## Hf (space group P6_3/mmc, No. 194), molybdenum at a substitutional site (Mo_Hf)
r2SCAN results
magnetic moment of Mo: 0 μB
relaxation volume: -6.9 Å³
shortest Mo-Hf distance: 2.87 Å